Computed values

crystal, symmetry, functional, result
CdPd7, Fm-3m, GFN1-xTB (tight binding), shear modulus (Hill average) 16.88 GPa; Young's modulus (Hill average) 48.44 GPa; elastic constant C11 138.3 GPa; elastic constant C12 117.5 GPa; elastic constant C44 23.29 GPa; Poisson's ratio (Hill average) 0.435
ordered Hf0.25Ti0.75, P4/mmm, DFT (PBEsol), calculated band gap 0.0 eV